InAl4BP6 [P3m1, no. 156]
functional: GFN1-xTB (tight binding)
elastic constant C44: 30.26 GPa
Poisson's ratio (Voigt–Reuss–Hill average): 0.322
hardness (Vickers, empirical estimate): 4.717 GPa
longitudinal acoustic velocity (polycrystalline average): 6.517 km/s
S-wave velocity of the polycrystalline material: 3.342 km/s
ΘD (elastic): 405.6 K

TiAg2Au [I4/mmm]
functional: EAM (force field)
elastic constant C44: 44.58 GPa
Poisson's ratio (Voigt–Reuss–Hill average): 0.387
longitudinal acoustic velocity (polycrystalline average): 3.861 km/s
S-wave velocity of the polycrystalline material: 1.657 km/s
ΘD (elastic): 215.6 K

BaCaZn [I4mm, no. 107]
functional: PET-OMAD-S (machine-learned potential)
elastic constant C44: 12.81 GPa
Poisson's ratio (Voigt–Reuss–Hill average): 0.217
longitudinal acoustic velocity (polycrystalline average): 3.060 km/s
S-wave velocity of the polycrystalline material: 1.839 km/s
ΘD (elastic): 186.4 K

CuHg2BS4 [I-4]
functional: PET-OMAD-S (machine-learned potential)
elastic constant C44: 36.32 GPa
Poisson's ratio (Voigt–Reuss–Hill average): 0.354
longitudinal acoustic velocity (polycrystalline average): 4.148 km/s
S-wave velocity of the polycrystalline material: 1.970 km/s
ΘD (elastic): 248.6 K